Ra4TeSH4 (Cmmm, #65); r2SCAN; elastic Debye temperature θD: 161.9 K
SrPb2SnO (P4/mmm, #123); r2SCAN; elastic Debye temperature θD: 213.6 K